DFT results

Task: estimate the MACE-MPA-0 (machine-learned potential) result for CuZr<sub>4</sub>Mg (110) (space group P4/mmm) (film thickness 8.8 Å).
Answer: E<sub>surf</sub> 1.42 J m-2

Q: What does DFT-PBEsol give for the (110) surface of PtCu2Al (space group F-43m) (6.3 Å film)?
A: The E<sub>surf</sub> is 1.64 J m-2.

Task: estimate the PET-OMat-S (machine-learned potential) result for NiHf<sub>6</sub>Se<sub>2</sub> (10-10) (space group P-62m) (film thickness 12.7 Å).
Answer: E<sub>surf</sub> 1.01 J m-2

Task: estimate the r2SCAN+rVV10 result for the (10-11) surface of Ta6Mo (space group R-3) (8.2 Å film).
Answer: E<sub>surf</sub> 3.29 J m-2

Q: What does TM give for NiRhMg<sub>4</sub> (110) (space group P4/mmm) (film thickness 11.0 Å) (remark: doubtful: it includes the strain energy of another functional's geometry)?
A: The E<sub>surf</sub> is 1.48 J m-2.

Task: estimate the CHGNet 0.3.0 (machine-learned potential) result for the Na₃ScBr₆ (0001) surface (space group P3̄1c) (19.4 Å film).
Answer: E<sub>surf</sub> 0.04 J m-2

Task: estimate the DFT (r2SCAN) result for ordered Sn<sub>0.75</sub>Ge<sub>0.25</sub>O<sub>2</sub> (010) (space group Immm) (film thickness 9.9 Å).
Answer: E<sub>surf</sub> 1.33 J m-2

Q: What does optB86b-vdW give for Bi<sub>8</sub>Pd<sub>3</sub>Pt (0001) (space group R-3) (film thickness 11.7 Å) (remark: doubtful: it includes the strain energy of another functional's geometry)?
A: The E<sub>surf</sub> is 0.89 J m-2.

Task: estimate the DFT-PBEsol result for AuCr<sub>4</sub>GeC<sub>2</sub> (11-20) (space group P-6m2) (film thickness 7.2 Å).
Answer: E<sub>surf</sub> 2.48 J m-2

Q: What does r2SCAN+rVV10 give for Ti<sub>3</sub>MgO<sub>6</sub> (11-20) (space group R-3) (film thickness 7.7 Å)?
A: The E<sub>surf</sub> is 1.64 J m-2.

Task: estimate the PET-OMAD-S (machine-learned potential) result for NbHfTiC<sub>3</sub> (110) (space group I4mm) (film thickness 6.7 Å).
Answer: E<sub>surf</sub> 1.80 J m-2

Task: estimate the GAM result for ordered Cd<sub>0.8</sub>Zn<sub>0.2</sub>Te (100) (space group I-4) (film thickness 20.2 Å) (remark: doubtful: it includes the strain energy of another functional's geometry).
Answer: E<sub>surf</sub> 0.41 J m-2

Q: What does DFT (r2SCAN) give for PdRh<sub>5</sub>Y<sub>6</sub> (010) (space group Cmmm) (film thickness 7.2 Å)?
A: The E<sub>surf</sub> is 1.39 J m-2.

Task: estimate the hybrid DFT (HSE06) result for ordered Hf<sub>0.5</sub>Zr<sub>0.5</sub>Ga (100) (space group I-4m2) (film thickness 9.6 Å) (remark: doubtful: it includes the strain energy of another functional's geometry).
Answer: E<sub>surf</sub> 2.18 J m-2

Task: estimate the PET-MAD-S 1.6 (machine-learned potential) result for Ru<sub>3</sub>Nb<sub>2</sub>Ti (110) (space group P4/mmm) (film thickness 10.7 Å).
Answer: E<sub>surf</sub> 2.34 J m-2

Q: What does rMS-RPBEl give for the (100) surface of InAl4P5 (space group I-4) (8.8 Å film) (remark: doubtful: it includes the strain energy of another functional's geometry)?
A: The E<sub>surf</sub> is 1.49 J m-2.

Q: What does DFT (r2SCAN) give for ordered CdS<sub>0.6</sub>Se<sub>0.2</sub>Te<sub>0.2</sub> (100) (space group Imm2) (film thickness 4.3 Å)?
A: The E<sub>surf</sub> is 0.32 J m-2.

Task: estimate the DFT (LDA) result for the (100) surface of MnAu2Ag (space group I-4m2) (6.0 Å film).
Answer: E<sub>surf</sub> 1.80 J m-2

Task: estimate the DFT (r2SCAN) result for Mn<sub>2</sub>B (010) (space group Fddd) (film thickness 7.1 Å) (remark: doubtful: the cells may be in different spin or electronic states, so their differences needn't come from the stated change).
Answer: E<sub>surf</sub> 3.73 J m-2

Task: estimate the DFT-PBEsol result for Al<sub>5</sub>CuRh<sub>4</sub> (110) (space group P4/mmm) (film thickness 8.4 Å).
Answer: E<sub>surf</sub> 1.95 J m-2

Task: estimate the HSE12s result for BaNa<sub>2</sub>SiSe<sub>4</sub> (100) (space group I-42m) (film thickness 3.7 Å) (remark: doubtful: it includes the strain energy of another functional's geometry).
Answer: E<sub>surf</sub> 0.35 J m-2

Task: estimate the r2SCAN+rVV10 result for the (100) surface of LiSr2RuO6 (space group I4/m) (10.9 Å film) (remark: doubtful: it includes the strain energy of another functional's geometry).
Answer: E<sub>surf</sub> 1.13 J m-2

Task: estimate the DFT (r2SCAN) result for ordered Mg<sub>0.4</sub>Cd<sub>0.2</sub>Zn<sub>0.4</sub>Se (100) (space group Imm2) (film thickness 8.2 Å).
Answer: E<sub>surf</sub> 0.44 J m-2

Q: What does SevenNet-0 (machine-learned potential) give for Sc<sub>2</sub>YN (11-20) (space group R-3m) (film thickness 4.9 Å)?
A: The E<sub>surf</sub> is 1.13 J m-2.